When F_{O} in Ge2MgO7Sr2 melilite (4e (0.36, 0.86, 0.73), under optimal growth conditions for forming this defect) is calculated with r²SCAN with HSE06 band edges, the defect formation energy at the valence band maximum (q = +1) is -2.29 eV, the defect formation energy at the valence band maximum (q = 0) is 1.86 eV and the defect formation energy at the valence band maximum (q = -1) is 5.66 eV.

When N_{Bi} in BiGaPt2Zr2 [I-42d] (in the growth environment that most promotes this defect) is calculated with r²SCAN with HSE06 band edges, the defect formation energy at the valence band maximum (q = 0) is 6.13 eV, the defect formation energy at the valence band maximum (q = -1) is 6.33 eV, the defect formation energy at the valence band maximum (q = -2) is 6.83 eV, the defect formation energy at the valence band maximum (q = -3) is 7.78 eV and the defect formation energy at the valence band maximum (q = -4) is 8.97 eV.

We ran r²SCAN with HSE06 band edges on V_{Sc} in C3Sc4 [I-43d] (in the growth environment that most promotes this defect) and found that its defect formation energy at the valence band maximum (q = +3) is 3.01 eV, its defect formation energy at the valence band maximum (q = +2) is 3.69 eV, its defect formation energy at the valence band maximum (q = +1) is 3.72 eV and its defect formation energy at the valence band maximum (q = -3) is 4.14 eV.

When Zr on La's site in SrLaMgTaO6 [Pc] (in the growth that favours it most) is calculated with r²SCAN with HSE06 band edges, the defect formation energy at the valence band maximum (q = +1) is -2.48 eV, the defect formation energy at the valence band maximum (q = 0) is 2.26 eV and the defect formation energy at the valence band maximum (q = -1) is 7.46 eV.